First-principles data

PBE0-D3(BJ) on r2SCAN+rVV10 geometries predicts that one Xe atom in densified amorphous SiO2 (at one cell's bottleneck, in a ring of 9 Si and 9 O atoms, centred 1.83 Å from the nearest atom of the undisturbed glass, closest contact Xe to O 2.68 Å) (remark: not checked against measurements; the glass is a bond-switching model) has a bottleneck energy of the easiest permeation path through the glass, relative to the permeant in vacuum of 5.29 eV and a diffusion barrier (highest point on the lowest-barrier path through the glass, relative to the lowest-energy site) of 4.19 eV. r2SCAN+rVV10 predicts that one H2 molecule in porous organosilicate glass (SiCOH) with two methyl groups to three Si (modelled as Si27C18O45H54) (at one cell's bottleneck, centred 2.85 Å from the nearest atom of the undisturbed glass, closest contact H to H 2.73 Å) (remark: not checked against measurements; the glass is a bond-switching model; the gas only turns or shifts at the saddle; a lower path may be missing; the top is approximate, as no saddle converged) has a bottleneck energy of the easiest permeation path through the glass, relative to the permeant in vacuum of -0.04 eV, a diffusion barrier (highest point on the lowest-barrier path through the glass, relative to the lowest-energy site) of 0.06 eV and a ΔE_ZPE for the barrier to permeation of 0.03 eV.